Simulation summary

Formula; Symmetry; Case; Method; Remark; Result
tetragonal copper magnesium tin sulfide; I-42m; neutral sulfur vacancy; DFT-r2SCAN; -; vacancy-induced Δμ_tot 0.00 μ_B
YPb2; I4/mmm; -; DFT-r2SCAN; -; "maximum atomic magnetic moment μ_max 0.26 μ_B; μ0M 0.08 T; magnitude of the spin polarisation P at the Fermi energy 1 %; energy of the lowest non-ferromagnetic order relative to the ferromagnetic state 13 meV per magnetic atom"
BiBe26Se27; F-43m; -; HSEsol; -; magnetization M 0.00 μ_B/atom
trigonal magnesium cadmium oxide Mg₂CdO₃; P-3m1; -; DFT-HSE06; -; calculated electronic band gap 3.65 eV
orthorhombic intermetallic GdNi₂Ga; Pmma; -; r²SCAN+rVV10; -; "elongation ratio of the Wulff shape 1.11; flatness of the equilibrium crystal habit 1.49; fraction of the Wulff shape covered by the predominant {hkl} family 35 %; average surface energy of the equilibrium crystal shape 1.624 J m⁻²; E_form (5 nm NP) -0.315 eV per atom; sphericity of the Wulff shape 0.91"
tetragonal strontium silver scandium oxide Sr₂AgScO₄; P4/mmm; -; DFT-r2SCAN; -; "calculated density 4.84 g/cm^3; formation energy ΔEcp relative to the most competing phases 74 meV per atom; cohesive energy per atom 5.41 eV per atom"
AgBe16Sn15As32; P-4; (111) surface; DFT-r2SCAN; -; specific surface energy 0.77 J m⁻²
monoclinic gallium(III) selenide; -; silver interstitial defect; DFT-r2SCAN; -; "partial atomic volume of a single added Ag atom 36.7 Å3; net cell magnetic moment change ΔM for one added Ag atom 0.00 μ_B"
tetragonal intermetallic RuPt₃; P4/nmm; -; DFT-r2SCAN; −2.46 eV on another face; energy of sulfur adsorption with the regularized-restored SCAN (r²SCAN) functional -2.676 eV
CsCl-type ScPt; -; (110) surface plane; r²SCAN+rVV10; -; specific surface energy 1.51 J m⁻²
monoclinic lithium niobium oxide Li₆Nb₂O₇; C2/c; -; DFT-HSE06; -; volume per atom 9.5 Å³ per atom
Mg2CdZnO4; I-42m; neutral O vacancy; DFT-r2SCAN; -; vacancy-induced Δμ_tot 0.00 μ_B
monoclinic barium bismuth oxide BaBi₂O₄; C2/m; -; the study of doping limits (r²SCAN+rVV10, against HSE06's band edges); -; n-type doping limit below the conduction band minimum 0.57 eV
orthorhombic intermetallic Lu₃Ir₃Ga₈; Immm; -; DFT-r2SCAN; -; calculated electronic band gap 0.00 eV
monoclinic praseodymium scandium aluminum nitride PrSc₁₁Al₁₂N₂₄; Pm; (12-1) surface plane; DFT-r2SCAN; -; specific surface energy 1.68 J m⁻²
tetragonal PbMg₃Ga₈Sn₄N₁₆; I-4m2; non-spin-polarized; r²SCANh; -; calculated density 6.17 g/cm^3